First-principles data

vdW-DF2 predicts that TiI4 on unpassivated NiAl(110) (associative (non-dissociative) adsorption at 1.08 nm⁻²) (remark: at best metastable, as a reacted form is lower in r2SCAN+rVV10) has a shortest bond from adsorbate Ti to surface Ni of 2.38 Å. r²SCAN+rVV10 gives Ti(NMe2)4 adsorbed on bare Ni(111) (associative (non-dissociative) adsorption at 1.20 nm⁻²) a shortest bond from adsorbate Ti to surface Ni of 2.66 Å, a shortest bond from adsorbate N to surface Ni of 2.04 Å, a largest change in Ti-N bond length on adsorption of 0.100 Å and a largest change in C-N bond length on adsorption of 0.025 Å.